First-principles data

| compound | space group | theory | cell length a [angstrom] | b-axis length [angstrom] | lattice parameter c [angstrom] | density [g cm⁻³] | average nearest-neighbor distance ⟨d_NN⟩ [angstrom] | average nearest-neighbor distance around S (CN = 4) [angstrom] |
|---|---|---|---|---|---|---|---|---|
| CdZnS2 | Cm | DFT-PBEsol | 6.818 | 3.939 | 13.07 | 4.578 | 2.390 | 2.428 |